Computed values

Task: estimate the HSE06 result for Zn on Si's site near the interface of amorphous SiO2 on amorphous InGaZnO4 (2.3 Å into the amorphous SiO2 from interface 1, at a site bonded to 4 O) (remark: one site in one model; includes a wider rearrangement of the stack; involves a charge at which the stack's own anions bond to each other; not converged with the cell's size; this method missed its lab check; includes rebonding).
Answer: vertical level above valence band of amorphous InGaZnO4 (charge -1 to 0) 0.45 eV, relaxation energy after the vertical transition (charge -1 to 0) 1.94 eV and mass-weighted displacement ΔQ between the charge states (0/-1) 19.4 amu^½ Å